Calculated properties

2-atom W cluster on H-covered Si(100)-(2×1), each dimer atom bearing one H, lowest-energy isomer located, incl. any surface reaction / r²SCAN+rVV10 (remark: this method missed its lab check; an atom lies within the surface; includes the cost of raising sunken adatoms to the surface; it reacts with the surface, and a lower structure may well be missing) / binding energy per atom relative to isolated adatoms (positive = bound) 0.37 eV